Calculated properties

According to rev-vdW-DF2, the reaction Rh(acac)(cod)(g) + 3/4 CH3OH(g) → Rh(s) + CH2CO(g) + 5 C2H4(g) + 7/4 CO(g) (acac: acetylacetonate, cod: 1,5-cyclooctadiene) (remark: this method missed its lab check, putting depositions too far uphill) has an electronic energy of reaction of 6.03 eV, a reaction free energy ΔG(T = 200 °C, p_i = 1 bar for each gas) of 0.48 eV, a reaction free energy ΔG(T = 300 °C, p_i = 1 bar for each gas) of -0.55 eV and a reaction free energy ΔG(T = 400 °C, p_i = 1 bar for each gas) of -1.57 eV.
At the rev-vdW-DF2 level, the reaction Mo(N(CH3)2)4(g) + 4 H2O2(g) → Mo(s) + 8 CO(g) + 16 H2(g) + 2 N2(g) (remark: this method missed its lab check, putting depositions too far uphill) shows an electronic energy of reaction of 2.42 eV, a reaction free energy ΔG(T = 200 °C, p_i = 1 bar for each gas) of -14.54 eV, a reaction free energy ΔG(T = 300 °C, p_i = 1 bar for each gas) of -17.31 eV and a reaction free energy ΔG(T = 400 °C, p_i = 1 bar for each gas) of -20.09 eV.
At the rev-vdW-DF2 level, the reaction MoOCl4(g) + 5/3 Si3H8(g) → MoSi2(s) + 2 SiCl2(g) + SiO(g) + 20/3 H2(g) (remark: this method missed its lab check, putting depositions too far uphill) shows an electronic energy of reaction of -0.37 eV, a reaction free energy ΔG(T = 200 °C, p_i = 1 bar for each gas) of -4.60 eV, a reaction free energy ΔG(T = 300 °C, p_i = 1 bar for each gas) of -5.39 eV and a reaction free energy ΔG(T = 400 °C, p_i = 1 bar for each gas) of -6.18 eV.
According to r2SCAN+rVV10//rev-vdW-DF2, the reaction Ir(C2H4)2Cp(g) + 9/2 N2H4(g) → Ir(s) + 9 HCN(g) + 11 H2(g) (remark: this method missed its lab check, putting depositions too far uphill) has an electronic energy of reaction of 11.11 eV, a reaction free energy ΔG(T = 200 °C, p_i = 1 bar for each gas) of -1.42 eV, a reaction free energy ΔG(T = 300 °C, p_i = 1 bar for each gas) of -3.42 eV and a reaction free energy ΔG(T = 400 °C, p_i = 1 bar for each gas) of -5.45 eV.